First-principles data

r²SCAN+rVV10 gives tetragonal AmOBr (space group #129) (temperature: 300 K) a median phonon mean free path for heat conduction of 19 nm, a thermal-conductivity-weighted median phonon group velocity of 2.0 km s⁻¹ and a median τ_ph (heat carriers) of 12 ps.

r2SCAN meta-GGA gives GdLu3S6 (space group P21/m) (at 300 K) a median phonon mean free path for heat conduction of 34 nm, a thermal-conductivity-weighted median phonon group velocity of 2.1 km s⁻¹ and a median τ_ph (heat carriers) of 15 ps.

r2SCAN meta-GGA predicts that hcp Ni (temperature: 300 K) has a median phonon mean free path for heat conduction of 13 nm, a thermal-conductivity-weighted median phonon group velocity of 2.6 km s⁻¹ and a median τ_ph (heat carriers) of 4.3 ps.

r2SCAN meta-GGA predicts that rhombohedral Ag3NSeO3 (space group #161) (temperature: 300 K) has a median phonon mean free path for heat conduction of 3.6 nm, a thermal-conductivity-weighted median phonon group velocity of 1.4 km s⁻¹ and a median τ_ph (heat carriers) of 3.2 ps.

r2SCAN meta-GGA gives trigonal ZnCuSr2O2Se2 (space group #156) (temperature: 300 K) a median phonon mean free path for heat conduction of 18 nm, a thermal-conductivity-weighted median phonon group velocity of 1.9 km s⁻¹ and a median τ_ph (heat carriers) of 8.9 ps.

r2SCAN meta-GGA predicts that cubic ordered Sr0.25Ca0.75F2 (space group #221) (temperature: 600 K) has a median phonon mean free path for heat conduction of 6.8 nm, a thermal-conductivity-weighted median phonon group velocity of 3.1 km s⁻¹ and a median τ_ph (heat carriers) of 1.9 ps.

r2SCAN meta-GGA predicts that orthorhombic MgScCrS4 (magnesium scandium chromium sulfide) (space group #74) (temperature: 600 K) has a median phonon mean free path for heat conduction of 59 nm, a thermal-conductivity-weighted median phonon group velocity of 3.3 km s⁻¹ and a median τ_ph (heat carriers) of 16 ps.

r2SCAN meta-GGA gives hexagonal Ca3BO3P (space group #194) (temperature: 300 K) a median phonon mean free path for heat conduction of 14 nm, a thermal-conductivity-weighted median phonon group velocity of 3.5 km s⁻¹ and a median τ_ph (heat carriers) of 4.5 ps.